We ran DFT (r2SCAN) on Sr2MnSi2O7 (P-421m) and found that its calculated energy gap is 2.73 eV.
We ran hybrid DFT (HSE06) on Be2GeSiP4 (I-4) and found that its calculated energy gap is 1.57 eV.
We ran hybrid DFT (HSE06) on pyroxene-type GaBiO3 and found that its calculated energy gap is 3.11 eV.
We ran DFT (PBEsol) on titanium(II) oxide (TiO) (P-62m) and found that its calculated energy gap is 0.00 eV.
We ran r²SCAN+rVV10 on benitoite-type BaSi4O9 and found that its calculated energy gap is 4.98 eV.
When ZnPdZr6 (Pm-3) is calculated with DFT (r2SCAN), the calculated energy gap is 0.00 eV.
As measured, CrSi2 (P6222) has a band gap of 0.3 eV (approximate). We ran hybrid DFT (HSE06) on hexagonal chromium disilicide and found that its calculated energy gap is 1.38 eV.
When Ca2P2S6 (P21/c) is calculated with hybrid DFT (HSE06), the calculated energy gap is 4.23 eV.